Computed values

Crystal; Space group; System; Functional; Calculated lowest direct band-gap energy E_dir [eV]
CuInMg2Se4; I-4; pressure: 6 GPa; PBE0; 2.895